First-principles data

Q: What does r2SCAN meta-GGA give for the scandium iridium germanide ScIr₂Ge (#139)?
A: The volume per atom is 15.2 Å³ per atom.

Q: What does GGA-PBEsol give for In₂Ga₂PN₂Sb (#5) ((1,1) superlattice)?
A: The D(E) averaged from about 0.4 eV below to about 0.4 eV above EF is 0.155 states/eV per atom.

Task: estimate the DFT-LDA result for vanadium(IV) sulfide (#164).
Answer: D(E) averaged from about 0.4 eV below to about 0.4 eV above EF 0.612 states/eV per atom

Task: estimate the GGA-PBEsol result for Ti₂AgAu intermetallic (#10) ((4,4) superlattice).
Answer: net magnetic moment μ 0.25 Bohr magnetons per atom

Q: What does r²SCAN+D3(BJ) give for ZrSnPt2S2Se6 (Pm) (1 + 1 superlattice)?
A: The mh* (harmonic average over directions) is 0.590 m0.

Q: What does r2SCAN meta-GGA give for Co4Al4GaGe (P-3m1) (1 + 1 superlattice)?
A: The formation energy from the elements is -0.33 eV atom⁻¹.

Q: What does DFT-LDA give for a sheet of TaSe2?
A: The E_vac − EF is 4.92 eV.

Task: estimate the PET-OMat-S+D3(BJ) (machine-learned potential) result for bismuth selenide iodide (#186).
Answer: elastic stiffness constant C44 9.52 GPa and polycrystalline Poisson's ratio ν (Hill average) 0.265

Task: estimate the GGA-PBEsol result for Cs₂AuCuTeSe (#12) ((2,2) superlattice).
Answer: formation energy from the elements -0.66 eV atom⁻¹

Q: What does HSE06 hybrid DFT give for the magnesium manganese selenide MgMnSe₂ (#129) ((2,2) superlattice) (remark: not the ground state)?
A: The highest spin magnetic moment among all atomic sites is 4.548 μB.

Q: What does HSE06 hybrid DFT give for Ca₂MoSeO₈ (#13) ((2,2) superlattice)?
A: The formation energy from the elements is -2.15 eV atom⁻¹.

Task: estimate the GGA-PBEsol result for the lanthanum silver gold oxide La₂AgAuO₄ (#2) ((1,1) superlattice).
Answer: calculated bandgap energy 1.63 eV

Q: What does r²SCAN+rVV10 give for a 2D sheet of chromium thiochloride (remark: doubtful)?
A: The CBM depth below vacuum is 4.87 eV.

Task: estimate the TM result for the indium silver antimonide InAg₃Sb (#59).
Answer: D(E) averaged from about 0.4 eV below to about 0.4 eV above EF 0.322 states/eV per atom

Task: estimate the r2SCAN meta-GGA result for MoWBC2 (Imm2) (1 + 1 superlattice).
Answer: volume per atom 9.3 Å³ per atom

Q: What does r²SCAN+D3(BJ) give for a 2D sheet of nickel(IV) oxide (parallel-stacked bilayer, O on top of Ni)?
A: The CBM depth below vacuum is 7.02 eV.